First-principles data

We ran HLE16 on Cd$_3$ZnS$_2$Te$_2$ in Fmm2 and found that its mean electronic dielectric constant ε$_∞$ is 5.342 and its long-wavelength refractive index n$_∞$ averaged over polarisation directions is 2.311.
We ran GAM on ringwoodite (magnesium orthosilicate) (uniaxial [111] strain of +3%) and found that its computed band gap E$_g$ is 4.60 eV. When unstrained Mg2SiO4 (forsterite, Pnma) is measured, the band gap is 8.8 eV.
We ran revPBE0 on Sr2SSe in R-3m and found that its computed band gap E$_g$ is 3.98 eV.
We ran HISS on AgCuAl2 in I4/mmm and found that its density of states N(E) averaged over approximately E$_F$ ± 0.2 eV is 0.292 states/eV per atom and its mean Fermi speed is 10.17 10⁵ m/s.
When Zn$_5$Hg$_2$MgSe$_8$ in P3m1 (same cell size and shape as MgHg$_2$Zn$_5$S$_8$) is calculated with TASK, the computed band gap E$_g$ is 1.52 eV.
We ran DFT-PBEsol on RbScGeCl6 in P312, No. 149 (-0.75% biaxial strain parallel to (10-10)) and found that its E(ε) − E(0) is 0.198 meV atom⁻¹ and its mean in-plane stress σ$_∥$ (positive = tensile) is -0.138 GPa.
We ran HISS on BiNa$_2$KBr$_6$ in R3 ((0001) biaxial strain, ε = +1.6%) and found that its computed band gap E$_g$ is 4.83 eV.
We ran hybrid DFT (HSE06) on Al$_3$AuLa$_3$Si$_2$ in P$\bar{6}$2m and found that its density of states N(E) averaged over approximately E$_F$ ± 0.2 eV is 0.387 states/eV per atom.
When Sn$_2$HfGeO$_8$ in P2/m is calculated with hybrid DFT (HSE06), the average of the 6 shortest interatomic distances from the Sn site is 2.055 angstrom.
When Ga$_2$Ta$_3$Zr in Fmm2 is calculated with r²SCAN+SOC, the density of states N(E) averaged over approximately E$_F$ ± 0.2 eV is 0.487 states/eV per atom.
We ran DFT (r2SCAN) on NiPdNbTa in P4mm and found that its basal-plane resistivity scaling figure of merit (ρ$_{0λ}$) is 10.69 10⁻¹⁶ Ω m² and its ρλ product along [001] is 18.00 10⁻¹⁶ Ω m².
When Zr$_2$CO in P4/mmm is calculated with TM, the V/N is 12.4 Å³/atom.
When LaPtP in P63/mmc is calculated with SevenNet-0 (machine-learned potential), the G$_{VRH}$ is 25.62 GPa, the modulus of elasticity (Hill average) is 71.51 GPa, the elastic constant C$_{11}$ is 170.6 GPa, the elastic constant C$_{12}$ is 124.0 GPa, the elastic constant C$_{13}$ is 84.93 GPa and the elastic constant C$_{33}$ is 128.1 GPa.
When NaPS$_2$ in C2/c (same cell size and shape as NaAsS$_2$) is calculated with DSH, the computed E$_g$ (direct) is 2.053 eV.
When GaKSe$_2$ in I$\bar{4}$2d is calculated with DFT-PBEsol, the m$_e$* is 0.26 m_0.
We ran DFT (r2SCAN) on InCuPdTi in F$\bar{4}$3m and found that its lowest zone-center optical phonon frequency (negative if imaginary) is 113.4 cm^-1.